First-principles data

Calculations on a Ga atom (bonded to 4 O at 1.84 to 1.87 Å) in amorphous 2:3:1 indium-gallium-zinc oxide (defect-free, melt-quenched sample 2) with r2SCAN meta-GGA (remark: such values missed their lab check; a learned potential made the glass; the sign means little, as η is near 1) yield a ⁷¹Ga QCC (C_Q) of -10.7 MHz and an EFG asymmetry parameter η of 0.96.